RPBE predicts that potassium hexachlorostannate(IV) (K$_2$SnCl$_6$) (Fm-3m, cubic) (pressure: 1 GPa) has a calculated E$_g$^dir of 2.493 eV.
PBEsol gives tungsten trisulphide (WS$_3$) (P6/mmm, hexagonal) (pressure: 1 GPa) a lattice constant a of 8.987 angstrom, a lattice parameter c of 4.620 angstrom, a density ρ of 4.317 g/cm³, a mean nearest-neighbor separation of 2.315 angstrom, a minimum first-shell distance around S of 2.310 angstrom and a longest S–neighbour distance in the first coordination sphere of 2.320 angstrom.